Simulation summary

Mo(100)|CaO|MnO at −0.3% strain; our DFT code (PBE); Φ: 3.15 eV; E_order: 59.0 meV; in-plane stress of the film: -6.05 N/m; separation work: 1.60 J m-2
Pd(100)|MgO|NiO|MgO at −2% strain; VASP (PBE+U); Φ: 3.59 eV; E_order: 73.9 meV; separation work: 0.655 J m-2
Pd(100)|NiO|NiO|NiO at +2% strain; our DFT code (r²SCAN); Φ: 3.81 eV; E_order: 125 meV; in-plane stress of the film: -7.41 N/m; separation work: 1.44 J m-2
Pt/Co2/Rh1/Au1 stack under −2.5% strain; spin-polarised PBEsol; Φ: 5.28 eV; work of separation of the capping layer: 5.68 J m-2